Simulation summary

| formula | space group | theory | remark | DOS within ~0.2 eV of EF [states/eV per atom] |
|---|---|---|---|---|
| rhombohedral IrCo₃Ag | R3m | DFT-r2SCAN | doubtful: two programs disagree under PBEsol | 0.821 |